DFT (r2SCAN) gives the interstitial-interstitial N–O complex in cubic cobalt (Fm-3m, no. 225) (108-site supercell) (remark: not checked against measurements; r2SCAN overstates cobalt's moment; only an order of magnitude, with no vibrational entropy) a log10 of the equilibrium association constant K = [XY]/([X][Y]) in dilute solution at 100 °C (pair and free-solute concentrations per host atom) of 3.3 and a log10 of the equilibrium association constant K = [XY]/([X][Y]) in dilute solution at 400 °C (pair and free-solute concentrations per host atom) of 2.4.